Computed values

Within DFT-HSE06, barium tritelluride (BaTe3) (space group P-421m) is found to have a clamped-ion dielectric permittivity ε(∞) of 10.4, an optical refractive index of 3.23, an optical anisotropy Δn of 0.248, a reflectance in the transparent region below the gap of 0.278 and an electronic polarizability of 25.4 Å³ per formula unit. BaFe(CO3)2 (space group P-1) was studied in DFT-HSE06, where its clamped-ion dielectric permittivity ε(∞) equals 2.87, its optical refractive index equals 1.69, its optical anisotropy Δn equals 0.195, its reflectance in the transparent region below the gap equals 0.066 and its electronic polarizability equals 11.6 Å³ per formula unit. SrPt4As6 (space group C2/c) was studied in DFT-r2SCAN, where its clamped-ion dielectric permittivity ε(∞) equals 20.5, its phonon contribution to the static permittivity equals 5.21, its optical refractive index equals 4.52, its optical anisotropy Δn equals 0.256, its reflectance in the transparent region below the gap equals 0.407 and its electronic polarizability equals 45.0 Å³ per formula unit. Within DFT-r2SCAN, PtGeSe (space group Pca21) is found to have a clamped-ion dielectric permittivity ε(∞) of 19.1, a phonon contribution to the static permittivity of 5.27, an optical refractive index of 4.38, an optical anisotropy Δn of 0.037, a reflectance in the transparent region below the gap of 0.394 and an electronic polarizability of 11.4 Å³ per formula unit. Within r2SCAN and r2SCAN+rVV10, CABB double perovskite (remark: has imaginary modes) is found to have a clamped-ion dielectric permittivity ε(∞) of 4.60, a phonon contribution to the static permittivity of 6.74, an optical refractive index of 2.15, an optical anisotropy Δn of 0.000, a reflectance in the transparent region below the gap of 0.133 and an electronic polarizability of 46.2 Å³ per formula unit. SrCa2ZnF8 (space group P2/m) was studied in DFT-r2SCAN, where its clamped-ion dielectric permittivity ε(∞) equals 2.27, its phonon contribution to the static permittivity equals 8.46, its optical refractive index equals 1.51, its optical anisotropy Δn equals 0.014, its reflectance in the transparent region below the gap equals 0.041 and its electronic polarizability equals 11.4 Å³ per formula unit. Within DFT-r2SCAN, Zr3Ni4Bi2Sb2 (space group I-42m) is found to have a clamped-ion dielectric permittivity ε(∞) of 19.2, a phonon contribution to the static permittivity of 4.12, an optical refractive index of 4.38, an optical anisotropy Δn of 0.111, a reflectance in the transparent region below the gap of 0.395 and an electronic polarizability of 46.7 Å³ per formula unit. Within DFT-HSE06, CuC4N2H4Cl2 (space group C2/m) is found to have a clamped-ion dielectric permittivity ε(∞) of 3.41, an optical refractive index of 1.85, an optical anisotropy Δn of 0.213, a reflectance in the transparent region below the gap of 0.088 and an electronic polarizability of 15.5 Å³ per formula unit. stibivanite (VSb2O5) (space group C2/c) was studied in DFT-HSE06, where its clamped-ion dielectric permittivity ε(∞) equals 4.30, its optical refractive index equals 2.07, its optical anisotropy Δn equals 0.111, its reflectance in the transparent region below the gap equals 0.122 and its electronic polarizability equals 15.2 Å³ per formula unit. Within DFT-HSE06, Mn5TiO12 (space group C2/m) is found to have a clamped-ion dielectric permittivity ε(∞) of 6.18, an optical refractive index of 2.49, an optical anisotropy Δn of 1.067, a reflectance in the transparent region below the gap of 0.182 and an electronic polarizability of 28.8 Å³ per formula unit. CaSnV2O8 (space group C2/m) was studied in DFT-HSE06, where its clamped-ion dielectric permittivity ε(∞) equals 3.40, its optical refractive index equals 1.84, its optical anisotropy Δn equals 0.067, its reflectance in the transparent region below the gap equals 0.088 and its electronic polarizability equals 18.0 Å³ per formula unit. NiTi2O5 (space group C2/c) was studied in r2SCAN+U and HSE06, where its clamped-ion dielectric permittivity ε(∞) equals 5.25, its phonon contribution to the static permittivity equals 23.0, its optical refractive index equals 2.29, its optical anisotropy Δn equals 0.102, its reflectance in the transparent region below the gap equals 0.154 and its electronic polarizability equals 11.7 Å³ per formula unit. Within DFT-HSE06, BaCa3S4 (space group P63/mmc) is found to have a clamped-ion dielectric permittivity ε(∞) of 4.50, an optical refractive index of 2.12, an optical anisotropy Δn of 0.041, a reflectance in the transparent region below the gap of 0.129 and an electronic polarizability of 25.6 Å³ per formula unit. AcCl3 (space group P63/m) was studied in DFT-HSE06, where its clamped-ion dielectric permittivity ε(∞) equals 3.21, its optical refractive index equals 1.79, its optical anisotropy Δn equals 0.061, its reflectance in the transparent region below the gap equals 0.080 and its electronic polarizability equals 11.6 Å³ per formula unit. cobalt ultraphosphate (CoP4O11) (space group P21/c) was studied in r2SCAN+U and HSE06, where its clamped-ion dielectric permittivity ε(∞) equals 2.43, its phonon contribution to the static permittivity equals 2.49, its optical refractive index equals 1.56, its optical anisotropy Δn equals 0.027, its reflectance in the transparent region below the gap equals 0.048 and its electronic polarizability equals 16.2 Å³ per formula unit. Dy3CuGeS7 (space group P63) was studied in DFT-r2SCAN, where its clamped-ion dielectric permittivity ε(∞) equals 7.13, its phonon contribution to the static permittivity equals 8.00, its optical refractive index equals 2.67, its optical anisotropy Δn equals 0.040, its reflectance in the transparent region below the gap equals 0.207 and its electronic polarizability equals 39.1 Å³ per formula unit.